Computed values

Task: estimate the DFT-PBEsol result for BaSnF6 (barium hexafluorostannate) [Fm-3m, no. 225] ((001) plane strained biaxially by -1.6%).
Answer: mean atomic volume 22.7 Å³/atom

Q: What does OFR2 give for HgSnBiSb [I212121]?
A: The mean atomic volume is 35.7 Å³/atom.

Q: What does DFT (LDA) give for AlBiO2S [P4mm, no. 99]?
A: The mean atomic volume is 15.0 Å³/atom.

Q: What does PET-OMAD-S+D3(BJ) (machine-learned potential) give for Ba2Cu2Cd2S5 [C2/m] (-2% uniaxial strain along [001])?
A: The mean atomic volume is 20.8 Å³/atom.